Formula; Space group; System; Theory; Remark; Result
Sc2Se3; C2/c; Ti substituting for Sc (site 1 of 2), 1 in 12; hybrid DFT (HSE06); -; "theoretical energy separation between the highest filled and lowest empty states 1.394 eV; net spin magnetic moment per cell 1 μB; largest local spin magnetic moment μ_spin 0.875 μB"
Cu3Au-type VPt3; -; -; PBEsol+DMFT; -; "maximum long-time d-shell magnetic moment in the paramagnetic phase 1.363 μB; maximum short-time (τ = 0) d-shell moment 2.221 μB"
CoNi2Zn; I4/mmm; -; DFT (PBEsol); -; "elastic tensor component C12 166.9 GPa; elastic tensor component C13 169.8 GPa; elastic tensor component C33 267.1 GPa; elastic tensor component C44 122.3 GPa; largest local spin magnetic moment μ_spin 1.513 μB; Poisson's ratio (Voigt–Reuss–Hill average) 0.316"
Cs2CoS2F; P-3m1; neutral native fluorine interstitial, 24-atom cell, chemical potentials of the pure elements; BEEF-vdW; doubtful: it includes the strain energy of another functional's geometry; formation energy E_f -2.11 eV